Compound, Symmetry, Case, Method, Volume [Å³/atom]
Rh3NiAl6, No. 38, -, PBEsol, 13
Rb2InGaAs2O, No. 8, under 3 GPa pressure, r²SCAN, 24